First-principles data

HfTi2VO8 (P-1) was studied in DFT (r2SCAN), where its magnetic moment equals 0.1 μB per atom.
Within HSE06@PBE, ordered CdS0.5Se0.5(11-20) surface (R3m) (d_slab = 8.4 Å) is found to have a calculated smallest direct gap of 2.355 eV.